First-principles data

r2SCAN+U run on double perovskite Ba2MnReO6 finished: formation energy from the elements = -2.60 eV/atom
r²SCAN run on Nd6Mn4P4O7 (P-4m2) finished: formation energy from the elements = -2.46 eV/atom
r²SCAN run on Lu3Pt4 (R-3) finished: formation energy from the elements = -1.32 eV/atom
r2SCAN+rVV10 run on K2TaTcN4 (P21) finished: formation energy from the elements = -0.63 eV/atom